Calculated properties

Crystal, Symmetry, Method, Remark, Mixing enthalpy with respect to I4/mmm Rb6Au4BrCl and I4/mmm K6Au4BrCl [meV atom⁻¹]
K4Rb2Au4BrCl, I-4m2, r2SCAN+D4, doubtful: it includes the strain energy of another functional's geometry, 2.310